Computed values

[r2SCAN+rVV10] free-standing (100) slab of polar orthorhombic (Pca21) Hf0.5Zr0.5O2 with 5 cation layers, polar c axis, layer-by-layer Hf/Zr ordering, no adsorbates (remark: not checked against measurements; the k-mesh can miss a band edge): ionization energy (IE) of the surface toward which the polarization points = 7.46 eV, IP (P⁻ surface) = 7.59 eV, depth of the conduction band minimum below the vacuum level of the positive polar face = 3.49 eV, electron affinity (negative polarization face) = 3.62 eV, calculated bandgap (counting any surface states) = 3.96 eV
[HSE06 on r2SCAN+rVV10 geometries] freestanding (-111)-oriented monoclinic ZrO2 (P21/c) thin film with a thickness of 3 cation layers, in-plane cell optimized, areas taken as A0 (as cut), no surface passivation (remark: this method missed its lab check; the k-mesh can miss a band edge): IE from the bulk valence band edge (two-face mean) = 7.85 eV
[one-shot HSE06 on r2SCAN+rVV10 orbitals and geometries] a free-standing (001) film of 2 cation layers cut from polar orthorhombic (Pca21) HfO2, polar axis c, in-plane lattice relaxed, with areas as cut, bare, faces named by its polarization as cut (remark: not checked against measurements; the film left that phase as it relaxed, and what it became depends on the search; the k-mesh can miss a band edge): ionization energy (IE) of the surface toward which the polarization points = 9.54 eV, IP (P⁻ surface) = 9.54 eV, depth of the conduction band minimum below the vacuum level of the positive polar face = 2.63 eV, electron affinity (negative polarization face) = 2.63 eV, calculated bandgap (counting any surface states) = 6.91 eV